{"formula": "Mn at the Σ19(331)[1-10] STGB in fcc Cu", "case": "1 solute atom per 1.11 nm²", "xc": "DFT-PBEsol", "remark": "the same calculation in r2SCAN missed its lab check", "E_seg at the most favorable segregation site, relative to a substitutional site in bulk Cu (negative if bound) [eV]": -0.16}